Computed values

PBEsol gives Ga$_{2}$N (I4$_{1}$/amd) (remark: without LO-TO splitting) a top zone-centre optical mode of 551 cm-1.
PET-OMat-S (machine-learned potential) gives ordered HfSi$_{0.75}$Ge$_{0.25}$ (Pm) a K$_{0}$ of 144 GPa.